Li3Ba3SbBi2 [P-62m]
functional: PBEsol
ΔH$_f$: -0.85 eV/atom

Sr2AsBr [#141]
functional: r²SCAN
ΔH$_f$: -1.89 eV/atom

hafnium molybdenum nitride HfMo$_2$N$_3$ [P6$_3$22]
functional: WC
remark: doubtful: it includes the strain energy of another functional's geometry
ΔH$_f$: -1.16 eV/atom

Al2PAs [R-3m]
functional: HSE06
ΔH$_f$: -0.33 eV/atom

BeAg2SnTe2S2 [C2]
functional: r²SCAN
ΔH$_f$: -0.37 eV/atom

ruthenium iron phosphide RuFeP$_4$ [P2/m]
functional: HSE06
remark: doubtful: it includes the strain energy of another functional's geometry
ΔH$_f$: -0.54 eV/atom

BiTeO3I [P21/c]
functional: rVV10
ΔH$_f$: -1.18 eV/atom

Mn-Co-Rh-Al compound Mn$_2$CoRh$_5$Al$_8$ [I4/mmm]
functional: PBEsol
ΔH$_f$: -0.81 eV/atom

ordered In$_{0.25}$Ga$_{0.75}$Se [P2/m], 2D form, number of layers: 1
functional: rVV10
ΔH$_f$: -0.46 eV/atom

Ba-Sr-Pd-Au compound Ba$_2$Sr$_2$Pd$_2$Au [R3m]
functional: MS-PBEl
remark: doubtful: it includes the strain energy of another functional's geometry
ΔH$_f$: -0.45 eV/atom

cesium potassium vanadium nitride Cs$_3$KV$_4$N$_8$ [P$\bar{4}$m2]
functional: MACE-MPA-0 (machine-learned potential)
ΔH$_f$: -0.76 eV/atom

Ru-Co compound Ru$_5$Co$_2$ [R$\bar{3}$m]
functional: PBEsol
ΔH$_f$: 0.16 eV/atom

V-Co-Ga compound VCo$_4$Ga$_3$ [I4/mmm]
functional: r²SCAN
ΔH$_f$: -0.26 eV/atom

Ti8C4NO3 [R-3m]
functional: PBEsol
ΔH$_f$: -1.78 eV/atom

Nb-Ni-Pt compound Nb$_8$Ni$_3$Pt [C2/m]
functional: r²SCAN
ΔH$_f$: -0.19 eV/atom

Ca6Si2NF [Fm-3m]
functional: PBEsol
ΔH$_f$: -1.14 eV/atom

Sc$_2$Sb$_2$SeS$_5$ [Pm]
functional: rVV10
ΔH$_f$: -1.16 eV/atom

Pd-Cu-Ag compound Pd$_2$Cu$_3$Ag$_2$ [Cm]
functional: PET-OMat-S (machine-learned potential)
ΔH$_f$: -0.04 eV/atom

GeSi13 [R3m]
functional: r²SCAN
ΔH$_f$: 0.01 eV/atom

Ta-W-Mo compound Ta$_4$W$_3$Mo$_4$ [C2/m]
functional: PET-OMAD-S (machine-learned potential)
ΔH$_f$: -0.08 eV/atom

BiSb$_2$Te$_4$ [R$\bar{3}$m], 2D form, number of layers: 1
functional: rVV10
ΔH$_f$: -0.02 eV/atom

strontium magnesium arsenide Sr$_3$Mg$_2$As$_4$ [C2/m]
functional: PET-OMat-S (machine-learned potential)
ΔH$_f$: -0.97 eV/atom

titanium nickel silicide TiNi$_2$Si$_6$ [P$\bar{3}$m1]
functional: LDA
remark: doubtful: it includes the strain energy of another functional's geometry
ΔH$_f$: -0.42 eV/atom

Ru-Co-Ni-Al compound Ru$_3$CoNiAl$_5$ [P4mm]
functional: r²SCAN
remark: doubtful: it includes the strain energy of another functional's geometry
ΔH$_f$: -0.70 eV/atom